First-principles data

* CaCu3S3 (space group R-3): r²SCAN enthalpy of formation -0.86 eV/atom
* BiSb3Te6 (space group R3m): rev-vdW-DF2 enthalpy of formation -0.14 eV/atom